First-principles data

When Ga2AsN3 [R3] is calculated with r2SCAN+D3(BJ) (remark: doubtful: it includes the strain energy of another functional's geometry), the ΔEf is 0.1 eV atom⁻¹.
When CoPdNi2 [Pmm2] (-1.2% biaxial strain parallel to (010)) is calculated with GGA-PBEsol, the volume is 11 Å^3/atom.
We ran GGA-PBEsol on BiOF [R-3m] and found that its softest optical mode frequency at q = 0 (negative if unstable) is 63.21 cm-1, its average ε∞ is 4.757, its mean long-wavelength refractive index is 2.181 and its birefringence n∥ − n⊥ relative to the optic axis is -0.174. In the lab, BiOF (zavaritskite, P4/nmm) shows a refractive index of 2.213 (at 589 nm).
We ran rev-vdW-DF2 on HfSSe [P3m1] (-0.75% [1-100] uniaxial strain) and found that its volume is 23 Å^3/atom.